Computed values

At the r2SCAN level, tetragonal ZrRh2Ag intermetallic [No. 123] shows a mean atomic volume of 16.0 Å3/atom. At the HSE06 level, LaSnOSe2 [P4/nmm] shows a calculated electronic band gap Eg with SOC included of 0.00 eV. According to r2SCAN, trigonal SrMgAg2Sn2 intermetallic [No. 164] has a Sr 4d projected DOS at the Fermi level (states/eV per Sr atom) of 0.48, an Ag 4d projected DOS at the Fermi level (states/eV per Ag atom) of 0.080, a Sn 5s projected DOS at the Fermi level (states/eV per Sn atom) of 0.020 and a Sn 5p projected DOS at the Fermi level (states/eV per Sn atom) of 0.81. According to r2SCAN, Nb4Mo2C3As3 [C2/c] has a mean atomic volume of 14.0 Å3/atom. According to r2SCAN, monoclinic Sr3Ag3Ga intermetallic [No. 12] has an avg. Bader vol. (Sr) of 22.7 Å3, an avg. Bader vol. (Ag) of 36.2 Å3 and an avg. Bader vol. (Ga) of 25.5 Å3. At the r2SCAN level, Yb4Mg3H14 [P-62m] shows an average electron effective mass of 0.91 m_e. According to r²SCAN shifted to the HSE06 gap, orthorhombic barium hexafluorostannate (BaSnF6) [No. 67] has a photon energy at which the direct absorption coefficient reaches 1 μm⁻¹ of 7.02 eV, a calculated absorption onset energy minus bandgap of 0.12 eV, a photon energy at which the direct absorption coefficient reaches 10 μm⁻¹ of 7.55 eV, an optical absorption coefficient for vertical transitions at a wavelength of 589 nm of 0.00 per μm and an ideal solar cell efficiency for a 0.5 μm thick absorber with direct absorption only of 0.0 %. According to r2SCAN, orthorhombic FeNi2Zn intermetallic [No. 65] has a Fe 3d projected DOS at the Fermi level (states/eV per Fe atom) of 0.64, a Ni 3d projected DOS at the Fermi level (states/eV per Ni atom) of 0.35 and a Zn 3d projected DOS at the Fermi level (states/eV per Zn atom) of 0.009. At the r2SCAN level, triclinic ordered MgIn1.75Ga0.25 [No. 2] shows an In 5s projected DOS at the Fermi level (states/eV per In atom) of 0.13, an In 5p projected DOS at the Fermi level (states/eV per In atom) of 0.33, a Ga 4s projected DOS at the Fermi level (states/eV per Ga atom) of 0.13 and a Ga 4p projected DOS at the Fermi level (states/eV per Ga atom) of 0.34. According to r2SCAN, orthorhombic Ca2AlSi (calcium aluminum silicide) [No. 38] has an avg. Bader vol. (Ca) of 15.9 Å3, an avg. Bader vol. (Al) of 30.2 Å3 and an avg. Bader vol. (Si) of 42.1 Å3. According to r2SCAN, tetragonal ThNiAs (thorium nickel arsenide) [No. 109] has a mean atomic volume of 19.7 Å3/atom. According to r2SCAN, tetragonal HfZrTiZn intermetallic [No. 99] has an interband contribution to ε2 at 3 eV of 17 and an interband contribution to ε2 at 5 eV of 9.2. According to r2SCAN, Zr2V3Ru [P63/mmc] has a Zr 4d projected DOS at the Fermi level (states/eV per Zr atom) of 0.37, a V 3d projected DOS at the Fermi level (states/eV per V atom) of 0.96 and a Ru 4d projected DOS at the Fermi level (states/eV per Ru atom) of 0.17. According to r2SCAN, monoclinic Hf2CuGa2 intermetallic [No. 12] has a color coordinate L* of 74, a redness (a*) of 1, a CIELAB b* of 7 and a metric chroma C*ab of 7. According to r2SCAN, monoclinic Sr2Ru3O8 (strontium ruthenium oxide) [No. 12] has an avg. Bader vol. (Sr) of 17.8 Å3, an avg. Bader vol. (Ru) of 11.5 Å3 and an avg. Bader vol. (O) of 13.7 Å3. According to r2SCAN, monoclinic Mo3Al8 intermetallic [No. 12] has an avg. Bader vol. (Mo) of 27.3 Å3 and an avg. Bader vol. (Al) of 10.3 Å3. At the r2SCAN level, Ti4Sb3 [I-43d] shows a volume-normalized absorption cross section of a small nanosphere in water (400–700 nm) of 16 μm²/μm³ and a volume-normalized absorption cross section of a small nanosphere in water (700–1350 nm) of 6.8 μm²/μm³. According to HSE06, tetragonal LiCo2F6 (lithium cobalt fluoride) [No. 102] has a calculated Eg^dir of 1.97 eV. According to r²SCAN+rVV10, monoclinic RbNa2Tl3I6 (rubidium sodium thallium iodide) [No. 12] has an occupation n_4p per Rb atom of 6.0, a band center ε_4p − E_VBM of occupied Rb states of -10.10 eV, an occupation n_6s per Tl atom of 2.0, a band center ε_6s − E_VBM of occupied Tl states of -4.01 eV, an occupation n_6p per Tl atom of 0.9 and an occupation n_5p per I atom of 5.5. At the r2SCAN level, tetragonal Zr5Co2Ir intermetallic [No. 140] shows a N(EF) with SOC of 0.88 per eV per atom and a binding energy per atom relative to free atoms (SOC included) of 5.83 eV atom⁻¹. At the r2SCAN level, orthorhombic Ca7VN6 (calcium vanadium nitride) [No. 60] shows an energy separation to the next valence band of the same spin of 0.00 eV. According to r²SCAN+rVV10, orthorhombic La2NiP (lanthanum nickel phosphide) [No. 63] has a bare Drude plasma energy of 2.69 eV, a lowest bare plasma energy over all polarisations of 1.01 eV, a lowest plasmon energy ħω_pl of 11.49 eV, a percentage of solar radiation absorbed by an opaque slab of 53 %, a daylight transmission at 10 nm thickness of 35 % and a width of the photon-energy range with hyperbolic dispersion of 0.00 eV. According to HSE06, monoclinic Sr2AuSb2 (strontium gold antimonide) [No. 12] has a calculated electronic band gap Eg with SOC included of 0.00 eV. At the r²SCAN+U+rVV10 level, tetragonal Fr3Mn2Br7 (francium manganese bromide) [No. 139] shows a calculated Eg of 3.75 eV.